Simulation summary

We ran vdW-DF3-opt1 on the L12 NbRh$_{3}$ (3 1 1) surface (7.0 Å thin film) and found that its work function is 4.59 eV.
When the intermetallic Mg$_{2}$Rh$_{2}$Zn (1 0 1) surface in No. 127 (13.2 Å thin film) is calculated with HSE12s, the work function is 3.80 eV.
When the intermetallic Sc$_{2}$PdCu$_{2}$ (1 1 0) surface in No. 139 (11.6 Å thin film) is calculated with GGA-PBEsol, the work function is 3.82 eV.
When the (11$\bar{2}$0) face of lanthanum bismuth telluride La$_{2}$BiTe in No. 166 (6.9 Å thin film) is calculated with HSE, the work function is 3.15 eV.
We ran HSEsol on the intermetallic MgHf$_{2}$Ni$_{4}$Al (10$\bar{1}$0) surface in No. 164 (10.7 Å thin film) and found that its work function is 3.80 eV.
When RbK2SnSb3(010) surface in Cm (10.8 Å film) is calculated with HISS+SOC, the work function is 3.24 eV.
We ran WC on the intermetallic LuPb$_{2}$ (1 0 0) surface in No. 139 (11.5 Å thin film) and found that its work function is 3.58 eV.
We ran r²SCAN on the intermetallic Ba$_{2}$SrZn$_{2}$Ga$_{2}$ (11$\bar{2}$0) surface in No. 166 (9.0 Å thin film) and found that its work function is 2.71 eV.
When the Sn$_{2}$SbSe$_{4}$ (1 0 0) surface in No. 43 (3.5 Å thin film) is calculated with rMS-RPBEl (remark: doubtful), the work function is 5.02 eV.
We ran r²SCAN on the intermetallic Sc$_{4}$Pt$_{2}$Ag (0001) surface in No. 166 (22.2 Å thin film) and found that its work function is 2.71 eV.
We ran r²SCAN on the intermetallic Ti$_{2}$Pd$_{5}$ (0 0 1) surface in No. 15 (3.5 Å thin film) and found that its work function is 3.92 eV.
We ran GGA-PBEsol on a film with its surfaces parallel to the (010) planes of intermetallic Hf$_{3}$Ti$_{2}$In (~13 Å thick ({110} of the parent tetragonal lattice)) and found that its work function is 4.11 eV.